DFT results

Q: What does r2SCAN+U give for CoMnV$_4$O$_{12}$ in No. 1 (temp. 300 K)?
A: The frequency below which heat is carried in 100 nm grains (50%) is 82 cm-1 and the frequency below which heat is carried in 100 nm grains (90%) is 695 cm-1.

Q: What does r2SCAN+U give for HfVO$_4$ in No. 13?
A: The energy of formation is -3.2 eV/atom.

Task: estimate the HSE06 result for LaMgB$_5$O$_{10}$ in No. 14.
Answer: electronic permittivity 2.99, refractive index 1.73, birefringence 0.032, reflectance below the gap 0.071 and electronic polarisability 15.1 Å³ per formula unit

Task: estimate the r²SCAN result for La2Zn2SbAsO2 in P4mm (at 600 K).
Answer: median speed (heat carriers along the worst direction) 1.6 km/s and median lifetime (heat carriers along the worst direction) 15 ps

Q: What does r2SCAN and r2SCAN+rVV10 give for PtOF$_2$ in No. 29?
A: The largest Pockels coefficient is 3.26 pm/V, the largest n3r is 54.3 pm/V and the largest n3r over the permittivity along the field is 6.68 pm/V.

Q: What does r2SCAN+U give for Ni2AlO4 in Imma (remark: has imaginary modes)?
A: The most imaginary phonon frequency is -279 cm-1.

Task: estimate the HSE06 + spin-orbit coupling result for positive charge carriers (holes) in Sr$_4$SnSe$_5$ in No. 79.
Answer: Seebeck coefficient at 600 K (doping 1e+18 per cm³) 654 μV/K, Seebeck coefficient at 600 K (doping 1e+19 per cm³) 455 μV/K, Seebeck coefficient at 600 K (doping 1e+20 per cm³) 255 μV/K and Seebeck coefficient at 600 K (doping 1e+21 per cm³) 44 μV/K

Q: What does r²SCAN give for BiZrGe$_2$O$_8$ in No. 119 (remark: has imaginary modes; without LO-TO splitting)?
A: The top optical phonon is 860 cm-1.

Q: What does r2SCAN+U and HSE06 give for In$_2$CrSbO$_8$ in No. 65?
A: The strongest infrared line is 322 cm-1, the strongest infrared line's intensity is 4799 km/mol, the total infrared intensity is 16010 km/mol and the highest polar longitudinal frequency is 835 cm-1.

Task: estimate the r2SCAN + spin-orbit coupling result for LiSi in No. 88 (remark: The undoped crystal's own electrons and holes change the coefficient by 10 μV/K or more up to 10¹⁹ per cm³ at 300 K, up to 10²⁰ at 600 K and up to 10²⁰ at 900 K, and the second set's often at heavier doping and lower temperature too. Those values, of which some even have their sign reversed, hang on the gap, and on giving electrons and holes the same relaxation time. r2SCAN usually makes a gap too narrow. HSE06 gives these bands a gap of 0.23 eV).
Answer: undoped Seebeck coefficient (a, 300 K) -85 μV/K, undoped Seebeck coefficient (a, 600 K) -59 μV/K, undoped Seebeck coefficient (a, 900 K) -41 μV/K, undoped Seebeck coefficient (c, 300 K) 8 μV/K, undoped Seebeck coefficient (c, 600 K) 13 μV/K and undoped Seebeck coefficient (c, 900 K) 8 μV/K

Q: What does r2SCAN+U give for Co$_3$V$_2$O$_8$ in No. 36?
A: The thermal pressure at 300 K (a) is 3.3 MPa/K, the thermal pressure at 300 K (b) is 2.8 MPa/K and the thermal pressure at 300 K (c) is 2.6 MPa/K.

Task: estimate the r²SCAN result for BaDy$_2$CuO$_5$ in No. 62.
Answer: mean on site force constant (Ba) 96 N/m, mean on site force constant (Dy) 249 N/m, mean on site force constant (Cu) 209 N/m and mean on site force constant (O) 151 N/m